Simulation summary

[PBEsol] Ba7FeBi2O2 (I4/mmm): largest spin moment on one atom = 2.764 μB
[HISS] Ga7P2As4Sb (R3m): theoretical band gap = 0.9 eV